Formula  Space group  System  Functional  Result
Hg₂ZnTe₃  I4̄m2  (100) slab, 6.7 Å thick  r2SCAN+D3(BJ)  E_vac − E_VBM 5.08 eV
Ti2NbIn  Fm-3m  Pb substituting for In, 1 in 8  PBEsol  average DOS within approximately ±0.4 eV of the Fermi level 0.930 states/eV per atom
TaW₂MoSe₈  P6̄m2  neutral Li at an interstitial site (Liᵢ), simulation box of 36 atoms  r2SCAN  average DOS within approximately ±0.4 eV of the Fermi level 0.352 states/eV per atom
V₃B₂  P4/mbm  -  LDA (VWN)  average DOS within approximately ±0.4 eV of the Fermi level 0.406 states/eV per atom